gas-phase dissociative electron attachment e⁻ + InCl2(OEt) → InCl2 + OEt⁻; ωB97M-V//ωB97X-D3(BJ) (remark: not checked against measurements); thermochemical threshold energy at 0 K 1.32 eV
dissociative electron ionisation of isolated Ru(C2H4) (products: Ru, C2H4⁺, 2 e⁻); ωB97M-V//ωB97X-D3(BJ) (remark: not checked against measurements; an atom's spin-orbit lowering may be too small); thermochemical threshold energy at 0 K 11.79 eV
F-loss channel forming ZrF3(CO)⁻ in DEA to gaseous ZrF4(CO); r2SCAN-D4//ωB97X-D3(BJ) (remark: not checked against measurements); thermochemical threshold energy at 0 K 4.47 eV
gas-phase dissociative ionization e⁻ + GeEtCl2 → GeCl2 + C2H5⁺ + 2 e⁻; ωB97M-V//ωB97X-D3(BJ) (remark: not checked against measurements); thermochemical threshold energy at 0 K 9.11 eV
gas-phase EI fragmentation pathway C2HF5 + e⁻ → CF3CHF + F⁺ + 2e⁻, parent molecule: pentafluoroethane; PBE0-D3(BJ)//ωB97X-D3(BJ); thermochemical threshold energy at 0 K 22.31 eV
gas-phase EI fragmentation pathway Si(CF3)Cl + e⁻ → Si(CF3) + Cl⁺ + 2e⁻; ωB97M-V//ωB97X-D3(BJ) (remark: not checked against measurements); thermochemical threshold energy at 0 K 17.57 eV
gas-phase dissociative ionization e⁻ + GeMe2Br → GeMeBr⁺ + CH3 + 2 e⁻; B2GP-PLYP-D3(BJ)//ωB97X-D3(BJ) (remark: not checked against measurements); thermochemical threshold energy at 0 K 10.31 eV
the gas-phase dissociative electron attachment e⁻ + BH(OH)2 → BH(OH)⁻ + OH; B2GP-PLYP-D3(BJ)//ωB97X-D3(BJ) (remark: not checked against measurements); thermochemical threshold energy at 0 K 6.36 eV
the gas-phase dissociative ionization e⁻ + AlMe(OSiMe3) → Al(OSiMe3)⁺ + CH3 + 2 e⁻; B2GP-PLYP-D3(BJ)//ωB97X-D3(BJ) (remark: not checked against measurements); thermochemical threshold energy at 0 K 9.79 eV
the gas-phase dissociative ionization e⁻ + RuCl3 → RuCl2⁺ + Cl + 2 e⁻; PBE0-D3(BJ)//ωB97X-D3(BJ) (remark: not checked against measurements); thermochemical threshold energy at 0 K 12.09 eV
fragmentation of gaseous Rh(SiH3) into Rh⁻ and SiH3 upon electron attachment; PBE0-D3(BJ)//ωB97X-D3(BJ) (remark: not checked against measurements; an atom's spin-orbit lowering may be too small); thermochemical threshold energy at 0 K 1.88 eV
gas-phase dissociative ionization e⁻ + VEtCl3 → VCl3 + C2H5⁺ + 2 e⁻; B2GP-PLYP-D3(BJ)//ωB97X-D3(BJ) (remark: not checked against measurements; spin-contaminated); thermochemical threshold energy at 0 K 9.76 eV
gas-phase dissociative ionization e⁻ + Mo(O)MeCl → MoOCl + CH3⁺ + 2 e⁻; CCSD(T)//ωB97X-D3(BJ) (remark: not checked against measurements; some of this molecule's thresholds have a large triples correction); thermochemical threshold energy at 0 K 12.57 eV
electron-impact fragmentation of ZrI3 gas into the cation ZrI2⁺ and the atomic anion I⁻; CCSD(T)//ωB97X-D3(BJ) (remark: not checked against measurements); thermochemical threshold energy at 0 K 7.78 eV
loss of Cl⁻ from SiClBrI2 on gas-phase electron attachment to leave neutral SiBrI2; B2GP-PLYP-D3(BJ)//ωB97X-D3(BJ) (remark: not checked against measurements); thermochemical threshold energy at 0 K 0.77 eV
the gas-phase ion-pair formation e⁻ + InBr3(NCMe) → InBr3⁻ + MeCN⁺ + e⁻, NCMe: acetonitrile; r2SCAN-D4//ωB97X-D3(BJ) (remark: not checked against measurements); thermochemical threshold energy at 0 K 10.00 eV